First-principles data

Formula	Space group	System	Theory	Result
W₂MoN₃	R3, no. 146	+0.8% equibiaxial strain in (0001)	DFT-PBEsol	D(E) averaged from about 0.4 eV below to about 0.4 eV above E_F 0.669 states/eV per atom; energy difference ΔE with respect to the unstrained lattice 1.405 meV per atom; mean in-plane normal stress in the tension-positive convention 2.968 GPa
Fe₇Co₄Ni₃	P4/mmm, no. 123	-	DFT-PBE	D(E) averaged from about 0.4 eV below to about 0.4 eV above E_F 1.046 states/eV per atom; spin polarization near the Fermi level -69.66 %; max. atomic spin moment m_s 2.705 Bohr magnetons